Simulation summary

According to PBEsol, for the best-conducting or the mean polarisation, PdPt<sub>2</sub>Ga<sub>6</sub> (P-3m1) (wavelength: 633, thickness: 10) has a lowest plasmon energy for the most conductive or the average polarisation of 14.51 eV. According to r2SCAN, for the best-conducting or the mean polarisation, LiHfPd<sub>2</sub> (Fm-3m) (remark: above a zero of ε1 at 2.09 eV that is too damped to count) has a lowest plasmon energy for the most conductive or the average polarisation of 11.01 eV. At the r2SCAN, for the best-conducting or the mean polarisation level, Pt<sub>3</sub>Ga<sub>4</sub>Ge<sub>2</sub> (I4/mmm) shows a lowest plasmon energy for the most conductive or the average polarisation of 15.93 eV. At the r2SCAN, for the best-conducting or the mean polarisation level, Sr<sub>2</sub>CuZnSi<sub>2</sub> (P-6m2) (wavelength: 633, thickness: 10) shows a lowest plasmon energy for the most conductive or the average polarisation of 2.91 eV. At the PBEsol, for the best-conducting or the mean polarisation level, MgCuGe (P4/nmm) (wavelength: 300, thickness: 10) shows a lowest plasmon energy for the most conductive or the average polarisation of 2.00 eV. According to r2SCAN, for the best-conducting or the mean polarisation, LuHfN<sub>2</sub> (I4<sub>1</sub>/amd) has a lowest plasmon energy for the most conductive or the average polarisation of 2.51 eV. At the r2SCAN, for the best-conducting or the mean polarisation level, SrPdZn (Pnma) shows a lowest plasmon energy for the most conductive or the average polarisation of 6.70 eV. According to PBEsol, for the best-conducting or the mean polarisation, CaCuSbAs (P4/nmm) (wavelength: 633, thickness: 10) has a lowest plasmon energy for the most conductive or the average polarisation of 15.14 eV.